Simulation summary

[DD-PBE0 on HSE06 geometries] GaN, pair made of Cd on the Ga site and Si on the Ga site (CdGa–SiGa), charge +1, spin 1/2, about C1 symmetry, nucleus: Ga with 4 N at 1.93 to 1.95 Å, 1.95 Å from the atom with the most spin, the lower in isotropic coupling's size of 2 such: nuclear quadrupole coupling constant (NQCC) of gallium-69 = 14.2 MHz, Voronoi spin population of the atom = -0.006 electrons